{"formula": "CuGaHg2S3Te", "sg": "P1", "xc": "PET-OMat-S (machine-learned potential)", "compression modulus [GPa]": 52}